First-principles data

Tl3Tm3NpS8 (R-3m) by HSE (remark: 4f levels left out) → calculated E$_g$^dir 1.99 eV
orthorhombic barium calcium cadmium antimonide BaCaCdSb$_2$ (Cmc2$_1$) by HSE → calculated E$_g$^dir 1.04 eV, calculated band gap with SOC 0.59 eV, calculated spin-orbit-corrected direct band-gap energy 0.89 eV
monoclinic CsAlBP$_2$O$_8$(OH) (P2$_1$/c) by HSE → calculated E$_g$^dir 7.20 eV, calculated band gap with SOC 7.20 eV
triclinic actinium manganese tin oxide AcMn$_2$SnO$_6$ (P1) by HSE → calculated E$_g$^dir 2.71 eV, calculated band gap with SOC 2.60 eV
CrOCl (Pmmn) by HSE → calculated E$_g$^dir 3.50 eV [measured: band gap = 2.8 eV]
monoclinic strontium manganese niobium oxide Sr$_2$MnNbO$_6$ (C2/c) by HSE → calculated E$_g$^dir 2.72 eV
monoclinic CsPaOSe$_2$ (P2$_1$/m) by HSE → calculated E$_g$^dir 3.08 eV, calculated band gap with SOC 3.00 eV, calculated spin-orbit-corrected direct band-gap energy 3.03 eV
monoclinic potassium lithium plutonium sulfide K$_3$LiPu$_2$S$_6$ (C2/m) by HSE → calculated E$_g$^dir 1.76 eV
tetragonal Ba$_2$Ca$_2$P$_2$O (I4/mmm) by GW (G₀W₀@r2SCAN) → calculated E$_g$^dir 1.49 eV, VBM quasiparticle weight Z 0.74, quasiparticle weight at the conduction band minimum 0.78, calculated band gap with SOC 1.45 eV, calculated spin-orbit-corrected direct band-gap energy 1.45 eV
triclinic C$_{26}$H$_{24}$CoN$_2$O$_{12}$ (P$\bar{1}$) by r2SCAN+rVV10 → calculated E$_g$^dir 1.56 eV
rhombohedral barium magnesium vanadium oxide BaMg$_2$V$_2$O$_8$ (R$\bar{3}$) by r²SCAN → calculated E$_g$^dir 4.15 eV
monoclinic Ag$_3$InBr$_2$Cl$_6$ (C2/m) by HSE → calculated E$_g$^dir 0.73 eV